Computed values

According to r2SCAN, an O atom (bonded to 2 In and 1 Zn; to 3 In and 1 Zn without the defect; 2.70 Å from the defect) at an O vacancy holding one H (charge -1; as H on metal; the missing O was bonded to 2 In, 1 Ga and 1 Zn; nearest metals Zn at 1.8 Å, In at 1.8 Å, Ga at 1.9 Å, In at 2.7 Å and Ga at 3.3 Å) in amorphous InGaZnO4 (cooled at 270 K/ps) (remark: such values missed their lab check; a learned potential made the glass; it may ionize in a larger cell; metals trap two of the electrons, and in HSE06 such forms are almost never as stable as charge +1; includes a lasting rearrangement of the glass; the sign means little, as η is near 1) has a quadrupole coupling C_Q of ¹⁷O of 4.32 MHz and a field-gradient asymmetry η of 0.92.